PtZr<sub>2</sub>Si<sub>2</sub> (Immm) / PBEsol (remark: without LO-TO splitting) / highest Γ-point phonon frequency: 462 cm^-1
PbAgTeF (P4/nmm) / r²SCAN / theoretical energy band gap: 1.24 eV